We ran r2SCAN+rVV10 on monoclinic AlRb3Cl6 (No. 14) and found that its E_above_hull is 26 meV per atom, its cohesive energy of the solid is 3.56 eV/atom and its crystallographic density Dx is 2.78 g/cm^3. We ran r2SCAN+U on monoclinic NiCu2AsO6 (No. 15) and found that its Néel point is 36 K, its mean-field critical temperature is 187 K and its asymptotic Curie temperature is -174 K.